When silicon incorporated on the hafnium sublattice complexed with tungsten incorporated on the hafnium sublattice in monoclinic HfO<sub>2</sub> (charge +1, spin 1/2, about C1 symmetry, nucleus: O with 1 W at 2.00 Å and 2 Hf at 2.07 to 2.15 Å, 2.0 Å from the atom with the most spin) is calculated with HSE, the principal component of A(¹⁷O) with the smallest absolute value is 6.32 MHz, the intermediate-magnitude principal value of the ¹⁷O hyperfine tensor is 7.86 MHz, the largest-magnitude principal value of the ¹⁷O hyperfine tensor is -9.78 MHz and the core-polarisation term of the isotropic ¹⁷O HFCC is 2.39 MHz. We ran r2SCAN+rVV10 on the band of the Si-O stretch of OH bonded to Hf and Si (one mode per cell) at the reacting site after the step O-H* + O-Hf(OMe)3* → (O)2Hf(OMe)2* + MeOH (earlier: Hf(OMe)4 monomer binds at O-H and loses OMe as MeOH) on a-SiO<sub>2</sub> with 4.1 surface OH sites per nm² (supercell cross-section 1.5 nm²) (remark: not checked against measurements; one small patch, and a learned potential made the glass; the product may have lower forms) and found that its integrated IR absorption intensity per cell, polarised along the surface normal is 37 km/mol.